Simulation summary

Crystal & Symmetry & Theory & Result \\
\hline
CsFeI$_{3}$ & #12 & PBEsol & maximum zone-centre vibrational frequency of the computational cell 266.6 1/cm; largest on-site spin moment 3.272 Bohr magnetons \\
Ca2HfZr3Ir4 & C222 & SevenNet-0 (machine-learned potential) & maximum zone-centre vibrational frequency of the computational cell 196.4 1/cm; enthalpy of mixing ΔH$_{mix}$ from the I4/mmm end members CaHf$_{2}$Ir$_{2}$ and CaZr$_{2}$Ir$_{2}$ -0.350 meV/atom \\
ordered NaBr$_{0.5}$Cl$_{0.5}$ & #123 & PBEsol & maximum zone-centre vibrational frequency of the computational cell 180.9 1/cm; enthalpy of mixing ΔH$_{mix}$ from the Fm-3m end members NaCl and NaBr 11.66 meV/atom \\
LaBiIn2O6 & Pmn21 & SevenNet-0 (machine-learned potential) & maximum zone-centre vibrational frequency of the computational cell 543.0 1/cm; enthalpy of mixing ΔH$_{mix}$ from the Pnma end members LaInO$_{3}$ and BiInO$_{3}$ 10.02 meV/atom \\
Sn4TeSe3 & Pm-3m & SevenNet-l3i5 (machine-learned potential) & maximum zone-centre vibrational frequency of the computational cell 93.37 1/cm \\
CsK$_{2}$I$_{2}$Br & #65 & PET-OMat-S (machine-learned potential) & maximum zone-centre vibrational frequency of the computational cell 110.9 1/cm; enthalpy of mixing ΔH$_{mix}$ from the I4/mmm end members CsK$_{2}$Br$_{3}$ and CsK$_{2}$I$_{3}$ 16.31 meV/atom \\
In2Bi3Sb & P-6m2 & PET-OMat-S (machine-learned potential) & maximum zone-centre vibrational frequency of the computational cell 95.18 1/cm \\
ordered Zr$_{0.75}$Ti$_{0.25}$NH & #107 & PBEsol & maximum zone-centre vibrational frequency of the computational cell 1081 1/cm \\
Ag$_{3}$Hg$_{2}$In$_{3}$Te$_{2}$Se$_{6}$ & #1 & PET-MAD-S 1.6 (machine-learned potential) & maximum zone-centre vibrational frequency of the computational cell 204.9 1/cm; enthalpy of mixing ΔH$_{mix}$ from the P-4 end members Ag$_{3}$Hg$_{2}$In$_{3}$Te$_{8}$ and Ag$_{3}$Hg$_{2}$In$_{3}$Se$_{8}$ 5.641 meV/atom \\
Ba$_{2}$Sr$_{2}$PbGeS$_{8}$ & #6 & PET-OMat-S (machine-learned potential) & maximum zone-centre vibrational frequency of the computational cell 374.7 1/cm \\
ZnCdTaN3 & C2/m, No. 12 & PET-OMAD-S (machine-learned potential) & maximum zone-centre vibrational frequency of the computational cell 674.5 1/cm \\
ordered Ba$_{0.5}$Sr$_{1.5}$CaTcO$_{6}$ & #81 & SevenNet-0 (machine-learned potential) & maximum zone-centre vibrational frequency of the computational cell 737.9 1/cm; enthalpy of mixing ΔH$_{mix}$ from the I4/m end members Ba$_{2}$CaTcO$_{6}$ and Sr$_{2}$CaTcO$_{6}$ 6.438 meV/atom \\
Ti2GeO6 & C222 & LDA & maximum zone-centre vibrational frequency of the computational cell 1022 1/cm \\
SrCa2Nb3O9 & P-3m1 & MACE-MPA-0 (machine-learned potential) & maximum zone-centre vibrational frequency of the computational cell 659.0 1/cm \\
AgAlSeSO$_{8}$ & #8 & MACE-MPA-0 (machine-learned potential) & maximum zone-centre vibrational frequency of the computational cell 1141 1/cm \\
Ca$_{2}$MgIn$_{3}$Zn$_{8}$ & #115 & PET-MAD-S 1.6 (machine-learned potential) & maximum zone-centre vibrational frequency of the computational cell 302.6 1/cm \\